DFT results

Q: What does HSE06 give for tetragonal MnPt₄Zn (space group No. 123) (remark: not the ground state)?
A: The second-order elastic constant C13 is 162.9 GPa, the second-order elastic constant C33 is 275.1 GPa, the second-order elastic constant C44 is 83.00 GPa, the maximum site-projected spin moment is 4.344 μ_B, the ν_VRH is 0.332 and the longitudinal wave speed c_L in a polycrystal is 4.295 km/s.

Task: estimate the LDA result for hexagonal La₂Te₂HF (space group No. 187).
Answer: second-order elastic constant C13 45.20 GPa, second-order elastic constant C33 122.1 GPa, second-order elastic constant C44 52.64 GPa, ν_VRH 0.247, longitudinal wave speed c_L in a polycrystal 4.491 km/s and shear sound speed (polycrystalline) 2.604 km/s

Q: What does PBEsol give for tetragonal HfSnSi₂O₈ (space group No. 119)?
A: The second-order elastic constant C13 is 148.2 GPa, the second-order elastic constant C33 is 463.2 GPa, the second-order elastic constant C44 is 98.92 GPa, the ν_VRH is 0.300, the longitudinal wave speed c_L in a polycrystal is 7.507 km/s and the shear sound speed (polycrystalline) is 4.010 km/s.

Q: What does r2SCAN give for wurtsalt ZnZrN₂?
A: The second-order elastic constant C13 is 94.02 GPa, the second-order elastic constant C33 is 362.3 GPa, the second-order elastic constant C44 is 55.60 GPa, the ν_VRH is 0.300, the longitudinal wave speed c_L in a polycrystal is 7.069 km/s and the shear sound speed (polycrystalline) is 3.776 km/s.

Task: estimate the PBEsol result for tetragonal CaCoAgSi₂ (space group No. 119).
Answer: second-order elastic constant C13 82.41 GPa, second-order elastic constant C33 179.6 GPa, second-order elastic constant C44 60.82 GPa, maximum site-projected spin moment 0.607 μ_B, ν_VRH 0.292 and longitudinal wave speed c_L in a polycrystal 5.713 km/s

Q: What does HSE06 give for L10 VPt?
A: The second-order elastic constant C13 is 145.6 GPa, the second-order elastic constant C33 is 495.8 GPa, the second-order elastic constant C44 is 166.1 GPa, the ν_VRH is 0.257, the longitudinal wave speed c_L in a polycrystal is 5.753 km/s and the shear sound speed (polycrystalline) is 3.289 km/s.

Task: estimate the PBEsol result for rhombohedral NaLaIn₂I₆ (space group No. 146).
Answer: second-order elastic constant C13 11.23 GPa, second-order elastic constant C33 13.82 GPa, second-order elastic constant C44 4.45 GPa, ν_VRH 0.396, longitudinal wave speed c_L in a polycrystal 2.002 km/s and shear sound speed (polycrystalline) 0.830 km/s

Task: estimate the PBEsol result for Ta2Ge (space group I4/mmm).
Answer: second-order elastic constant C13 123.4 GPa, second-order elastic constant C33 395.4 GPa, second-order elastic constant C44 84.89 GPa, ν_VRH 0.291, longitudinal wave speed c_L in a polycrystal 4.770 km/s and shear sound speed (polycrystalline) 2.589 km/s

Q: What does r2SCAN give for tetragonal Ba₂NiO₃F (space group No. 129)?
A: The second-order elastic constant C13 is 59.77 GPa, the second-order elastic constant C33 is 132.8 GPa, the second-order elastic constant C44 is 33.06 GPa, the maximum site-projected spin moment is 0.972 μ_B, the ν_VRH is 0.301 and the longitudinal wave speed c_L in a polycrystal is 4.932 km/s.

Q: What does r2SCAN give for rhombohedral GeZrO₃ (space group No. 160)?
A: The second-order elastic constant C13 is 77.58 GPa, the second-order elastic constant C33 is 110.1 GPa, the second-order elastic constant C44 is 36.98 GPa, the ν_VRH is 0.337, the longitudinal wave speed c_L in a polycrystal is 5.983 km/s and the shear sound speed (polycrystalline) is 2.970 km/s.

Task: estimate the r2SCAN result for rhombohedral Mg₃Al₂S₆ (space group No. 146).
Answer: second-order elastic constant C13 28.93 GPa, second-order elastic constant C33 84.77 GPa, second-order elastic constant C44 19.64 GPa, ν_VRH 0.294, longitudinal wave speed c_L in a polycrystal 5.837 km/s and shear sound speed (polycrystalline) 3.152 km/s

Task: estimate the PBEsol result for rhombohedral CaPO₃ (space group No. 148).
Answer: second-order elastic constant C13 112.2 GPa, second-order elastic constant C33 297.6 GPa, second-order elastic constant C44 40.98 GPa, median optical transition energy 7.131 eV, ν_VRH 0.376 and longitudinal wave speed c_L in a polycrystal 7.934 km/s

Task: estimate the r2SCAN result for tetragonal MgY₂ (space group No. 139).
Answer: second-order elastic constant C13 30.60 GPa, second-order elastic constant C33 51.02 GPa, second-order elastic constant C44 39.04 GPa, ν_VRH 0.230, longitudinal wave speed c_L in a polycrystal 4.502 km/s and shear sound speed (polycrystalline) 2.667 km/s

Q: What does LDA+U give for hexagonal RbCoO₂ (space group No. 194)?
A: The second-order elastic constant C13 is 76.93 GPa, the second-order elastic constant C33 is 275.7 GPa, the second-order elastic constant C44 is 67.98 GPa, the ν_VRH is 0.254, the longitudinal wave speed c_L in a polycrystal is 6.614 km/s and the shear sound speed (polycrystalline) is 3.797 km/s.

Task: estimate the r2SCAN result for tetragonal ZrNbCoSi₂ (space group No. 119).
Answer: second-order elastic constant C13 115.6 GPa, second-order elastic constant C33 285.3 GPa, second-order elastic constant C44 54.86 GPa, maximum site-projected spin moment 1.549 μ_B, ν_VRH 0.328 and longitudinal wave speed c_L in a polycrystal 6.245 km/s

Q: What does PBEsol give for BiCuO2 (space group R-3m)?
A: The second-order elastic constant C13 is 97.26 GPa, the second-order elastic constant C33 is 200.7 GPa, the second-order elastic constant C44 is 8.19 GPa, the ν_VRH is 0.416, the longitudinal wave speed c_L in a polycrystal is 4.227 km/s and the shear sound speed (polycrystalline) is 1.605 km/s.

Q: What does rVV10 give for trigonal La₂CCl₂ (space group No. 164)?
A: The second-order elastic constant C13 is 18.84 GPa, the second-order elastic constant C33 is 38.09 GPa, the second-order elastic constant C44 is 12.49 GPa and the ν_VRH is 0.284.

Task: estimate the PBEsol result for tetragonal RuNi₆Cu (space group No. 123).
Answer: second-order elastic constant C13 195.7 GPa, second-order elastic constant C33 311.1 GPa, second-order elastic constant C44 148.8 GPa, maximum site-projected spin moment 0.182 μ_B, ν_VRH 0.309 and longitudinal wave speed c_L in a polycrystal 6.152 km/s

Task: estimate the WC result for tetragonal Sc₂ZrIn (space group No. 123).
Answer: second-order elastic constant C13 68.49 GPa, second-order elastic constant C33 91.40 GPa, second-order elastic constant C44 76.82 GPa, ν_VRH 0.268, longitudinal wave speed c_L in a polycrystal 4.930 km/s and shear sound speed (polycrystalline) 2.775 km/s

Task: estimate the r2SCAN result for YAgSe2 (space group P-421m).
Answer: second-order elastic constant C13 43.49 GPa, second-order elastic constant C33 82.17 GPa, second-order elastic constant C44 29.01 GPa, ν_VRH 0.294, longitudinal wave speed c_L in a polycrystal 4.017 km/s and shear sound speed (polycrystalline) 2.171 km/s

Task: estimate the HSE06 result for tetragonal IrPt (space group No. 141).
Answer: second-order elastic constant C13 245.3 GPa, second-order elastic constant C33 520.2 GPa, second-order elastic constant C44 165.8 GPa, ν_VRH 0.303, longitudinal wave speed c_L in a polycrystal 4.948 km/s and shear sound speed (polycrystalline) 2.628 km/s

Q: What does r2SCAN give for tetragonal Y₂Mn₃RuSi₄ (space group No. 115)?
A: The second-order elastic constant C13 is 80.02 GPa, the second-order elastic constant C33 is 217.2 GPa, the second-order elastic constant C44 is 101.6 GPa, the maximum site-projected spin moment is 3.078 μ_B, the ν_VRH is 0.234 and the longitudinal wave speed c_L in a polycrystal is 6.525 km/s.

Q: What does rev-vdW-DF2 give for tetragonal SrIn₂O₄ (strontium indate) (space group No. 139)?
A: The second-order elastic constant C13 is 79.26 GPa, the second-order elastic constant C33 is 290.9 GPa, the second-order elastic constant C44 is 34.48 GPa, the ν_VRH is 0.310, the longitudinal wave speed c_L in a polycrystal is 5.387 km/s and the shear sound speed (polycrystalline) is 2.825 km/s.

Q: What does PBEsol give for tetragonal IrPt₄Ni₃ (space group No. 139)?
A: The second-order elastic constant C13 is 212.3 GPa, the second-order elastic constant C33 is 356.0 GPa, the second-order elastic constant C44 is 141.5 GPa, the maximum site-projected spin moment is 0.496 μ_B, the ν_VRH is 0.317 and the longitudinal wave speed c_L in a polycrystal is 4.825 km/s.